Simulation summary

Calculations on HfO2:La (Pca2₁, 6.25% cation-site substitution, 1.56% of O sites vacant for charge balance) (+2% biaxial strain relative to the polar phase's (111) plane, lowest-energy orientation for this phase, one Hf30La2O63 SQS cell) with r²SCAN+rVV10 yield an average Bader charge of La of 2.14 e, an average Bader charge of Hf of 2.73 e and an average Bader charge of O of -1.37 e. With r²SCAN+rVV10, we obtain for polar orthorhombic ZrO2 (space group Pca2_1) with 6.25% of the cations replaced by La and 3.12% of the anions replaced by H (fully relaxed, single Zr30La2O62H2 SQS) an average Bader charge of La of 2.12 e and an average Bader charge of O of -1.34 e. Calculations on monoclinic (P21/c) Hf0.5Zr0.5O2 with La on 3.12% of the cation sites and P on 3.12% of the cation sites (stress-free, one quasi-random Hf15Zr15LaPO64 cell) with r²SCAN+rVV10 yield an average Bader charge of La of 2.15 e, an average Bader charge of Hf of 2.72 e, an average Bader charge of Zr of 2.68 e, an average Bader charge of P of 3.85 e and an average Bader charge of O of -1.36 e. Calculations on antipolar orthorhombic (Pbca) HfO2 doped with 12.5 cat.% La, charge-compensated by oxygen vacancies on 3.12% of the O sites (0% biaxial strain relative to the polar phase's (111) plane, lowest-energy orientation for this phase, one Hf28La4O62 SQS cell) with r²SCAN+rVV10 yield an average Bader charge of La of 2.15 e, an average Bader charge of Hf of 2.72 e and an average Bader charge of O of -1.37 e. With r²SCAN+rVV10, we obtain for Hf0.25Zr0.75O2:La (Pca2₁, 12.5% cation-site substitution, 3.12% of O sites vacant for charge balance) (fully relaxed, single Zr21Hf7La4O62 SQS) (remark: the polar phase is strongly distorted) an average Bader charge of La of 2.15 e, an average Bader charge of Zr of 2.68 e, an average Bader charge of Hf of 2.72 e and an average Bader charge of O of -1.35 e.